First-principles data

Ge2SeS3 [Cm, no. 8], positive charge carriers (holes) | HSE06 + spin-orbit coupling | Seebeck coefficient at 300 K and a carrier concentration of 1e+18 cm⁻³ 666 μV/K | Seebeck coefficient at 300 K and a carrier concentration of 1e+19 cm⁻³ 468 μV/K | Seebeck coefficient at 300 K and a carrier concentration of 1e+20 cm⁻³ 276 μV/K | Seebeck coefficient at 300 K and a carrier concentration of 1e+21 cm⁻³ 111 μV/K
Ag2MgSiSe3S [Cm, no. 8], positive charge carriers (holes) | HSE06 + spin-orbit coupling | Seebeck coefficient at 300 K and a carrier concentration of 1e+18 cm⁻³ 567 μV/K | Seebeck coefficient at 300 K and a carrier concentration of 1e+19 cm⁻³ 372 μV/K | Seebeck coefficient at 300 K and a carrier concentration of 1e+20 cm⁻³ 195 μV/K | Seebeck coefficient at 300 K and a carrier concentration of 1e+21 cm⁻³ 65 μV/K
LiSr2Si3 [Fddd, no. 70], positive charge carriers (holes) | HSE06 + spin-orbit coupling | Seebeck coefficient at 300 K and a carrier concentration of 1e+18 cm⁻³ 53 μV/K | Seebeck coefficient at 300 K and a carrier concentration of 1e+19 cm⁻³ 73 μV/K | Seebeck coefficient at 300 K and a carrier concentration of 1e+20 cm⁻³ 127 μV/K | Seebeck coefficient at 300 K and a carrier concentration of 1e+21 cm⁻³ 40 μV/K
Pb2O(OH)I [C2/m, no. 12], positive charge carriers (holes) | HSE06 + spin-orbit coupling | Seebeck coefficient at 300 K and a carrier concentration of 1e+18 cm⁻³ 635 μV/K | Seebeck coefficient at 300 K and a carrier concentration of 1e+19 cm⁻³ 436 μV/K | Seebeck coefficient at 300 K and a carrier concentration of 1e+20 cm⁻³ 240 μV/K | Seebeck coefficient at 300 K and a carrier concentration of 1e+21 cm⁻³ 71 μV/K
LaBiS3 [P21/m, no. 11], positive charge carriers (holes) | r²SCAN + spin-orbit coupling (remark: The undoped crystal's own electrons and holes change the coefficient by 10 μV/K or more up to 10¹⁸ per cm³ at 900 K, and the second set's often at heavier doping and lower temperature too. Those values hang on the gap, and on giving electrons and holes the same relaxation time. r2SCAN usually makes a gap too narrow. HSE06 gives these bands a gap of 1.32 eV) | Seebeck coefficient at 300 K and a carrier concentration of 1e+18 cm⁻³ 604 μV/K | Seebeck coefficient at 300 K and a carrier concentration of 1e+19 cm⁻³ 406 μV/K | Seebeck coefficient at 300 K and a carrier concentration of 1e+20 cm⁻³ 209 μV/K | Seebeck coefficient at 300 K and a carrier concentration of 1e+21 cm⁻³ 42 μV/K
Sr7Sn(BO3)6 [R-3, no. 148], n-type conduction | HSE06 + spin-orbit coupling | Seebeck coefficient at 300 K and a carrier concentration of 1e+18 cm⁻³ -430 μV/K | Seebeck coefficient at 300 K and a carrier concentration of 1e+19 cm⁻³ -237 μV/K | Seebeck coefficient at 300 K and a carrier concentration of 1e+20 cm⁻³ -83 μV/K | Seebeck coefficient at 300 K and a carrier concentration of 1e+21 cm⁻³ -16 μV/K
Ba3P14 [P21/c, no. 14], positive charge carriers (holes) | r²SCAN + spin-orbit coupling | Seebeck coefficient at 300 K and a carrier concentration of 1e+18 cm⁻³ 620 μV/K | Seebeck coefficient at 300 K and a carrier concentration of 1e+19 cm⁻³ 423 μV/K | Seebeck coefficient at 300 K and a carrier concentration of 1e+20 cm⁻³ 235 μV/K | Seebeck coefficient at 300 K and a carrier concentration of 1e+21 cm⁻³ 77 μV/K
Ca5Mo2N7 [P-1, no. 2], positive charge carriers (holes) | r²SCAN + spin-orbit coupling (remark: The undoped crystal's own electrons and holes change the coefficient by 10 μV/K or more up to 10¹⁸ per cm³ at 900 K, and the second set's often at heavier doping and lower temperature too. Those values hang on the gap, and on giving electrons and holes the same relaxation time. r2SCAN usually makes a gap too narrow. HSE06 gives these bands a gap of 2.20 eV; The holes are so heavy that they may hop rather than move in bands, which the calculation assumes) | Seebeck coefficient at 300 K and a carrier concentration of 1e+18 cm⁻³ 675 μV/K | Seebeck coefficient at 300 K and a carrier concentration of 1e+19 cm⁻³ 477 μV/K | Seebeck coefficient at 300 K and a carrier concentration of 1e+20 cm⁻³ 278 μV/K | Seebeck coefficient at 300 K and a carrier concentration of 1e+21 cm⁻³ 75 μV/K
Ba2ZrTiN4 [P4mm, no. 99], n-type conduction | HSE06 + spin-orbit coupling | Seebeck coefficient at 300 K and a carrier concentration of 1e+18 cm⁻³ -464 μV/K | Seebeck coefficient at 300 K and a carrier concentration of 1e+19 cm⁻³ -266 μV/K | Seebeck coefficient at 300 K and a carrier concentration of 1e+20 cm⁻³ -80 μV/K
CaAgAsO4 [Cmcm], electrons | HSE06 + spin-orbit coupling | Seebeck coefficient at 300 K and a carrier concentration of 1e+18 cm⁻³ -372 μV/K | Seebeck coefficient at 300 K and a carrier concentration of 1e+19 cm⁻³ -185 μV/K | Seebeck coefficient at 300 K and a carrier concentration of 1e+20 cm⁻³ -55 μV/K
CuN3 [I41/amd, no. 141], n-type conduction | HSE06 + spin-orbit coupling | Seebeck coefficient at 300 K and a carrier concentration of 1e+18 cm⁻³ -400 μV/K | Seebeck coefficient at 300 K and a carrier concentration of 1e+19 cm⁻³ -212 μV/K | Seebeck coefficient at 300 K and a carrier concentration of 1e+20 cm⁻³ -96 μV/K | Seebeck coefficient at 300 K and a carrier concentration of 1e+21 cm⁻³ -62 μV/K
β-Si3N4, n-type conduction | r²SCAN + spin-orbit coupling | Seebeck coefficient at 300 K and a carrier concentration of 1e+18 cm⁻³ -460 μV/K | Seebeck coefficient at 300 K and a carrier concentration of 1e+19 cm⁻³ -265 μV/K | Seebeck coefficient at 300 K and a carrier concentration of 1e+20 cm⁻³ -102 μV/K | Seebeck coefficient at 300 K and a carrier concentration of 1e+21 cm⁻³ -73 μV/K
Bi3GaO6 [Cmc21, no. 36], n-type conduction | HSE06 + spin-orbit coupling | Seebeck coefficient at 300 K and a carrier concentration of 1e+18 cm⁻³ -521 μV/K | Seebeck coefficient at 300 K and a carrier concentration of 1e+19 cm⁻³ -326 μV/K | Seebeck coefficient at 300 K and a carrier concentration of 1e+20 cm⁻³ -151 μV/K | Seebeck coefficient at 300 K and a carrier concentration of 1e+21 cm⁻³ -44 μV/K
tetragonal TlSe [I4/mcm], holes | r²SCAN + spin-orbit coupling (remark: The undoped crystal's own electrons and holes change the coefficient by 10 μV/K or more up to 10¹⁸ per cm³ at 300 K, up to 10¹⁹ at 600 K and up to 10²⁰ at 900 K, and the second set's often at heavier doping and lower temperature too. Those values, of which some even have their sign reversed, hang on the gap, and on giving electrons and holes the same relaxation time. r2SCAN usually makes a gap too narrow. HSE06 gives these bands a gap of 0.44 eV) | Seebeck coefficient at 300 K and a carrier concentration of 1e+18 cm⁻³ 58 μV/K | Seebeck coefficient at 300 K and a carrier concentration of 1e+19 cm⁻³ 200 μV/K | Seebeck coefficient at 300 K and a carrier concentration of 1e+20 cm⁻³ 65 μV/K
NaCl-type PrBi, positive charge carriers (holes) | r²SCAN + spin-orbit coupling (remark: The undoped crystal's own electrons and holes change the coefficient by 10 μV/K or more up to 10²⁰ per cm³ at 300 K, up to 10²¹ at 600 K and up to 10²¹ at 900 K, and the second set's often at heavier doping and lower temperature too. Those values, of which some even have their sign reversed, hang on the overlap, and on giving electrons and holes the same relaxation time. r2SCAN can close a real gap. In the DFT code and without spin-orbit coupling, HSE06 gives these bands no gap) | Seebeck coefficient at 300 K and a carrier concentration of 1e+18 cm⁻³ -13 μV/K | Seebeck coefficient at 300 K and a carrier concentration of 1e+19 cm⁻³ -13 μV/K | Seebeck coefficient at 300 K and a carrier concentration of 1e+20 cm⁻³ -13 μV/K | Seebeck coefficient at 300 K and a carrier concentration of 1e+21 cm⁻³ 14 μV/K
SnGe2O6 [C2/c, no. 15], n-type conduction | HSE06 + spin-orbit coupling | Seebeck coefficient at 300 K and a carrier concentration of 1e+18 cm⁻³ -359 μV/K | Seebeck coefficient at 300 K and a carrier concentration of 1e+19 cm⁻³ -173 μV/K | Seebeck coefficient at 300 K and a carrier concentration of 1e+20 cm⁻³ -49 μV/K
La2MgO4 [I4/mmm, no. 139], positive charge carriers (holes) | r²SCAN + spin-orbit coupling | Seebeck coefficient at 300 K and a carrier concentration of 1e+18 cm⁻³ 683 μV/K | Seebeck coefficient at 300 K and a carrier concentration of 1e+19 cm⁻³ 485 μV/K | Seebeck coefficient at 300 K and a carrier concentration of 1e+20 cm⁻³ 287 μV/K | Seebeck coefficient at 300 K and a carrier concentration of 1e+21 cm⁻³ 96 μV/K
Sr2Si5N8 [Pmn21], holes | r²SCAN + spin-orbit coupling | Seebeck coefficient at 300 K and a carrier concentration of 1e+18 cm⁻³ 628 μV/K | Seebeck coefficient at 300 K and a carrier concentration of 1e+19 cm⁻³ 430 μV/K | Seebeck coefficient at 300 K and a carrier concentration of 1e+20 cm⁻³ 237 μV/K | Seebeck coefficient at 300 K and a carrier concentration of 1e+21 cm⁻³ 82 μV/K
stannite Ag2CdSnS4, n-type conduction | HSE06 + spin-orbit coupling | Seebeck coefficient at 300 K and a carrier concentration of 1e+18 cm⁻³ -268 μV/K | Seebeck coefficient at 300 K and a carrier concentration of 1e+19 cm⁻³ -104 μV/K | Seebeck coefficient at 300 K and a carrier concentration of 1e+20 cm⁻³ -29 μV/K
two-layer pseudowollastonite (CaSiO3) [C2/c], holes | r²SCAN + spin-orbit coupling | Seebeck coefficient at 300 K and a carrier concentration of 1e+18 cm⁻³ 711 μV/K | Seebeck coefficient at 300 K and a carrier concentration of 1e+19 cm⁻³ 513 μV/K | Seebeck coefficient at 300 K and a carrier concentration of 1e+20 cm⁻³ 316 μV/K | Seebeck coefficient at 300 K and a carrier concentration of 1e+21 cm⁻³ 133 μV/K
brucite Mg(OH)2 [P-3m1, no. 164], positive charge carriers (holes) | r²SCAN + spin-orbit coupling | Seebeck coefficient at 300 K and a carrier concentration of 1e+18 cm⁻³ 754 μV/K | Seebeck coefficient at 300 K and a carrier concentration of 1e+19 cm⁻³ 556 μV/K | Seebeck coefficient at 300 K and a carrier concentration of 1e+20 cm⁻³ 359 μV/K | Seebeck coefficient at 300 K and a carrier concentration of 1e+21 cm⁻³ 171 μV/K
In2SiTe6 [C2/c, no. 15], positive charge carriers (holes) | r²SCAN + spin-orbit coupling (remark: The undoped crystal's own electrons and holes change the coefficient by 10 μV/K or more up to 10¹⁹ per cm³ at 900 K, and the second set's often at heavier doping and lower temperature too. Those values, of which some even have their sign reversed, hang on the gap, and on giving electrons and holes the same relaxation time. r2SCAN usually makes a gap too narrow. HSE06 gives these bands a gap of 1.22 eV) | Seebeck coefficient at 300 K and a carrier concentration of 1e+18 cm⁻³ 604 μV/K | Seebeck coefficient at 300 K and a carrier concentration of 1e+19 cm⁻³ 407 μV/K | Seebeck coefficient at 300 K and a carrier concentration of 1e+20 cm⁻³ 219 μV/K | Seebeck coefficient at 300 K and a carrier concentration of 1e+21 cm⁻³ 65 μV/K
ScAl3N4 [Cm, no. 8], positive charge carriers (holes) | r²SCAN + spin-orbit coupling | Seebeck coefficient at 300 K and a carrier concentration of 1e+18 cm⁻³ 746 μV/K | Seebeck coefficient at 300 K and a carrier concentration of 1e+19 cm⁻³ 548 μV/K | Seebeck coefficient at 300 K and a carrier concentration of 1e+20 cm⁻³ 351 μV/K | Seebeck coefficient at 300 K and a carrier concentration of 1e+21 cm⁻³ 168 μV/K
TiCoP [Pnma, no. 62], n-type conduction | r²SCAN + spin-orbit coupling (remark: The undoped crystal's own electrons and holes change the coefficient by 10 μV/K or more up to 10²⁰ per cm³ at 300 K, up to 10²¹ at 600 K and up to 10²¹ at 900 K, and the second set's often at heavier doping and lower temperature too. Those values, of which some even have their sign reversed, hang on the overlap, and on giving electrons and holes the same relaxation time. r2SCAN can close a real gap. HSE06 gives these bands no gap) | Seebeck coefficient at 300 K and a carrier concentration of 1e+18 cm⁻³ 4 μV/K | Seebeck coefficient at 300 K and a carrier concentration of 1e+19 cm⁻³ 3 μV/K | Seebeck coefficient at 300 K and a carrier concentration of 1e+20 cm⁻³ -5 μV/K | Seebeck coefficient at 300 K and a carrier concentration of 1e+21 cm⁻³ -35 μV/K